Calculated properties

With r²SCAN, we obtain for VW (Fd$\bar{3}$m) (remark: without LO-TO splitting) an ω$_{max}$(Γ) of 293 cm-1. With PBEsol+D3(BJ), we obtain for MgZn3Se4 (R3m) (remark: doubtful: it includes the strain energy of another functional's geometry) a ΔH$_f$ of -0.7 eV per atom. With HSE, we obtain for Ti$_3$CuZn$_2$ (P4/mmm) an atomic volume of 15 Å3/atom. With GGA-PBEsol, we obtain for Ba$_4$SrAu$_2$S$_2$O$_6$ (C2/m) (remark: doubtful) an average high-frequency dielectric constant of 5.157 and a directionally averaged long-wavelength refractive index of 2.271. Calculations on Mo$_3$AsP$_2$ (R32) with LAK (remark: doubtful: it includes the strain energy of another functional's geometry) yield a ΔE$_{mix}$ vs. P$\bar{6}$m2 MoP and P$\bar{6}$m2 MoAs of 20.82 meV/atom. With LDA, we obtain for MgCd4SeTe4 (Imm2) (remark: doubtful: it includes the strain energy of another functional's geometry) a ΔH$_f$ of -0.5 eV per atom. Calculations on CaIrP (P$\bar{6}$m2) with PET-OMat-S (machine-learned potential) yield a K$_0$ of 103 GPa. Calculations on HfPt$_2$S$_6$ (C2/m) with RS-DDH+SOC yield a calculated smallest direct gap of 1.976 eV.